HSE gives an O vacancy near the interface of amorphous SiO2 on β-Ga2O3(-201) (3.7 Å into the β-Ga2O3 from interface 1, at a site bonded to 3 Ga) (remark: one site in one model; a metastable level; a nearby site is lower; a lower state of another sort isn't counted; not converged with the cell's size; this method missed its lab check; includes rebonding) a vertical level above valence band of β-Ga2O3 (charge +1 to +2) of 1.13 eV, a relaxation energy after the vertical transition (charge +1 to +2) of 1.83 eV and a mass-weighted displacement ΔQ between the charge states (+2/+1) of 12.6 amu^½ Å.